Computed values

According to r2SCAN, a silicon dangling bond with two O back-bonds and one Si back-bond near the SiO2/Si(110) interface (1.4 Å into the amorphous SiO2 from interface 1, total charge 0, reaction: Si-H → bare Si + H in a nearby bond) (remark: one path at one site in one model; the bonds that change differ from those named; a lower spin state wasn't relaxed; only H's modes are counted, with one too many at the saddle; the same calculation in HSE06 missed its lab check) has a ΔZPE of the forward barrier for H of -0.083 eV, a zero-point energy correction to the forward activation energy, with deuterium of -0.059 eV, a zero-point vibrational energy correction to the reverse activation barrier, ordinary hydrogen (¹H) of -0.065 eV, a ZPE correction to the reverse activation energy (D) of -0.046 eV, a zero-point energy contribution to ΔE of reaction, with hydrogen of -0.018 eV and a reaction-energy shift from zero-point motion for ²H of -0.013 eV.

According to r2SCAN, a Si dangling bond (backed by three C) near the interface of SiO2 on the polar faces of 4H-SiC (0.8 Å into the 4H-SiC from interface 1, the Si face, (0001), of 4H-SiC against SiO2, total charge 0, reaction: Si• + H2 → Si-H + H) (remark: one path at one site in one model; the released atom ends up bonded, not free; only H's modes are counted; the same calculation in HSE06 missed its lab check) has a ΔZPE of the forward barrier for H of -0.072 eV, a zero-point energy correction to the forward activation energy, with deuterium of -0.051 eV, a zero-point vibrational energy correction to the reverse activation barrier, ordinary hydrogen (¹H) of -0.176 eV, a ZPE correction to the reverse activation energy (D) of -0.124 eV, a zero-point energy contribution to ΔE of reaction, with hydrogen of 0.104 eV and a reaction-energy shift from zero-point motion for ²H of 0.073 eV.